Simulation summary

With r2SCAN meta-GGA, we obtain for Y₂ZnO₃S [P6₃mc] an E_form of -3.0 eV per atom.

Calculations on MgNiF6 [R-3] with r2SCAN meta-GGA yield an E_form of -2.5 eV per atom.

Calculations on Al-doped 4H-SiC (10^20.7 cm⁻³) grown at 1500 °C with an anion share of 1 with VASP (PBEsol with hybrid band edges) yield a log₁₀ of the hole density in cm⁻³ of 17.27, an acceptor binding energy of 0.354 eV and a chemical potential excess over saturation of 0.752 eV.

With our DFT code (PBEsol), we obtain for Si: the Si(001) surface with 3 Ge and 1 Si added, structure a57764 a net change in energy since the start of -0.76 eV.

Calculations on a 10 nm film of Ga₁₉In₁₇N₃₆ doped with strontium with VASP (HSE06 on PBE+U geometries) yield a trap level above the valence band edge of 0.7932 eV, an electron capture barrier of 0.0872 eV, a log10 of the Shockley–Read–Hall lifetime of -8.99 s and an IQE at an injection current density of 1000 A cm⁻² of 5.03 %.

With r2SCAN meta-GGA, we obtain for Ba(BrO₃)Br [R3m] a net magnetization of 0.0 μB per atom.

With r2SCAN+rVV10, we obtain for the (100) surface plane of lanthanum nickel silicide LaNiSi [Cmce] (spin polarisation off) a workfunction of 1.8 eV.

With r2SCAN meta-GGA, we obtain for ThRe2Si2C [P4/mmm] an E_form of -0.4 eV per atom.

With r2SCAN (on a learned potential's structures, which DFT didn't relax again where its forces were small, with any size correction from that potential's own relaxations), we obtain for Sr2BeSi2O7 [P-421m] (ion: Cu, by: interstitial, directions: 1) an activation energy for interstitial copper hopping of 1.77 eV.

With r2SCAN, with faces that a learned potential relaxed and DFT didn't, we obtain for the barium platinum beryllium iodide Ba₂Pt₂BeI₂ [I4/mmm] a formation energy of a 5 nm nanoparticle from MLIP-relaxed slabs (no DFT relaxation) of -1.148 eV per atom.

Calculations on the (110) surface of LiScRuGe [F-43m] with r2SCAN meta-GGA yield a specific surface energy of 1.0 J m-2.

With HSE with spin-orbit coupling, exact exchange interpolated by composition, we obtain for the GaInSb₂ structure under an imposed strain of −1.5% a valley offset ΔE from Γ to the lower of X and L of 0.254 eV.